Simulation summary

ωB97M-V/SMD//B3LYP-D4 gives the Si(NHSiH₃)₃-NH₂ + HCl reaction in water (Si–N bond breaking, silicon nitride cluster model) (3 further explicit waters, etchant at 1 mol/L, its parts already together, associative path) (remark: this method missed its lab check; ωB97M-V's Si-N barriers are far below those from measured etch rates) a gas-phase electronic contribution to the activation free energy at 25 °C of 17.3 kJ mol⁻¹, an implicit solvation contribution to the free energy barrier at 25 °C of 36.7 kJ mol⁻¹, a ZPE part of the Gibbs barrier (25 °C) of -2.5 kJ mol⁻¹, a ΔH‡_thermal (25 °C, excl. ZPE) of -0.7 kJ mol⁻¹ and an entropy correction (-TΔS) to the Gibbs activation energy at 25 °C of 4.7 kJ mol⁻¹.
ωB97M-V/SMD//B3LYP-D4 predicts that the aqueous reaction in which the HO₂⁻ anion oxidizes the germanium–silicon bond of the SiGe model cluster Ge(SiH₃)(OH)₂-SiH₃ (3 further explicit waters, etchant at 1 mol/L, multistep oxidation) (remark: this method missed its lab check; another path, with a much lower barrier, may be taken instead; ωB97M-V's barriers for Ge and SiGe are far above those from measured etch rates) has a gas-phase electronic contribution to the activation free energy at 25 °C of 53.1 kJ mol⁻¹, an implicit solvation contribution to the free energy barrier at 25 °C of -9.5 kJ mol⁻¹, a ZPE part of the Gibbs barrier (25 °C) of -4.8 kJ mol⁻¹, a ΔH‡_thermal (25 °C, excl. ZPE) of 0.1 kJ mol⁻¹ and an entropy correction (-TΔS) to the Gibbs activation energy at 25 °C of 1.1 kJ mol⁻¹.